Simulation summary

Crystal	Symmetry	Functional	Mean distance between the titanium site and the 12 closest atoms [Å]
monoclinic Ti-Al compound TiAl	P2/m	r²SCAN	2.882